Calculations on the (012) face of triclinic (C₃AsN₃F₈)₃(C₃AsN₃IF₇) (P1) with r2SCAN+rVV10 yield a surface energy of 0.11 J/m².
With r2SCAN meta-GGA, we obtain for tetragonal KSr₂VO₅ (I4/mcm) a bulk modulus of 67 GPa.